crystal	space group	case	method	remark	net spin on the atom (in its Voronoi cell) [electrons]
4H-SiC	P6$_3$mc, hexagonal	Ru interstitial defect, 4H polytype, charge +1, spin 1/2, about Cs symmetry, nucleus: Si with 4 C at 1.78 to 2.01 Å and 1 Ru at 2.17 Å, 2.17 Å from the atom with the most spin, mean of 2 alike	DD-PBE0 on HSE06 geometries	-	0.037
monoclinic HfO$_2$	P2$_1$/c, monoclinic	In–Nb defect pair (In$_\text{Hf}$–Nb$_\text{Hf}$), charge -1, spin 1/2, about C1 symmetry, nucleus: Hf with 7 O at 2.04 to 2.24 Å, 4.05 Å from the atom with the most spin	DD-PBE0 on HSE06 geometries	-	0.003
ordered Hf$_{0.5}$Zr$_{0.5}$O$_2$	Pc, monoclinic	Si–H defect pair (Si$_\text{Hf}$–H$_\text{i}$), polar orthorhombic phase, Hf and Zr in alternate (001) planes, charge 0, spin 1/2, about C1 symmetry, nucleus: Si with 3 O at 1.64 to 1.66 Å, part of the defect and with the most spin	DD-PBE0 on HSE06 geometries	this charge is never the stable one	0.389
diamond cubic Si	Fd-3m, cubic	Au–Bi defect pair (Au$_\text{Si}$–Bi$_\text{Si}$), charge +1, spin 3/2, about C3v symmetry, nucleus: Bi with 3 Si at 2.62 Å and 1 Au at 2.75 Å, part of the defect, 2.75 Å from the atom with the most spin	DD-PBE0 on HSE06 geometries	the ground state is unsure	0.193
cubic Y$_2$O$_3$	-	Al–H defect pair (Al$_\text{Y}$–H$_\text{i}$), charge 0, spin 1/2, on the Y site with 6 O at a mean 2.28 Å, about C1 symmetry, nucleus: Y with 6 O at 2.20 to 2.46 Å, 3.97 Å from the atom with the most spin	DD-PBE0 on HSE06 geometries	this charge is never the stable one	0.010
wurtzite AlN	P6$_3$mc, hexagonal	Hf–Hf defect pair (Hf$_\text{Al}$–Hf$_\text{Al}$), charge -1, spin 1/2, about Cs symmetry, nucleus: Hf with 5 N at 2.04 to 2.93 Å, part of the defect and with the most spin, mean of 2 alike	DD-PBE0 on HSE06 geometries	-	0.249
HfSiO4	I41/amd	Co on Hf's site, charge -3, spin 1, about C2v symmetry, nucleus: Si with 4 O at 1.60 to 1.64 Å, 3.48 Å from the atom with the most spin, mean of 2 alike	PBEsol on HSE06 geometries	-	0.001
cubic GaP	-	Te–H defect pair (Te$_\text{P}$–H$_\text{i}$), charge +1, spin 1/2, about Cs symmetry, nucleus: Ga with 4 P at 2.36 to 2.62 Å, with the most spin	DD-PBE0 on HSE06 geometries	this charge is never the stable one	0.240
zinc blende Si$_{0.5}$Ge$_{0.5}$	-	Ga–H defect pair (Ga$_\text{Si}$–H$_\text{i}$), an ordered alloy, charge -1, spin 1/2, about Cs symmetry, nucleus: Ge with 4 Si at 2.39 to 2.40 Å, 5.8 Å from the atom with the most spin, mean of 2 alike	r2SCAN on HSE06 geometries	this charge is never the stable one; probably depends on the cell's size	0.010
cubic diamond (C)	-	substitutional Pd atom, charge -1, spin 3/2, about Td symmetry, nucleus: C with 4 C at 1.49 to 1.56 Å, 2.58 Å from the atom with the most spin, mean of 12 alike	r2SCAN on HSE06 geometries	-	0.007
hexagonal La$_2$O$_3$	-	Sr–H defect pair (Sr$_\text{La}$–H$_\text{i}$), charge -1, spin 1/2, about Cs symmetry, nucleus: La with 7 O at 2.35 to 2.74 Å, 4.84 Å from the atom with the most spin, mean of 2 alike	DD-PBE0 on HSE06 geometries	this charge is never the stable one	0.003